DFT results

Formula & Space group & Functional & Density of electronic states g(E) within roughly 0.2 eV on either side of the Fermi level [states/eV per atom] \\
\hline
C4Si3W & #156 & DFT-LDA & 0.234 \\